Calculations on the 6-cation-layer unsupported (001) slab of anatase TiO$_2$ (space group I41/amd) (1:1 replacement of oxygen by NH, 3 per side in a 57 Å² (2×2) cell) with r2SCAN+rVV10 (remark: not checked against measurements) yield a surface stress component parallel to the 7.55 Å lattice vector (positive = tensile) of -1.69 N/m, a surface stress τ transverse to the 7.55 Å unit-cell edge (τ > 0 tensile) of 5.96 N/m and an absolute value of the shear surface stress τ$_{xy}$ with x parallel to the 7.55 Å lattice vector of 0.06 N/m.